Computed values

LaGdON (space group P2/m); PBEsol (remark: doubtful: the cell and its end members may not have kept one structure); energy relative to the composition-weighted average of GdLaO₂ and GdLaN₂ in their R3̄m forms: -63.59 meV/atom
Gd2La2ON3 (space group Pm); SevenNet-l3i5 (machine-learned potential) (remark: doubtful: the cell and its end members may not have kept one structure); energy relative to the composition-weighted average of GdLaO₂ and GdLaN₂ in their R3̄m forms: -59.18 meV/atom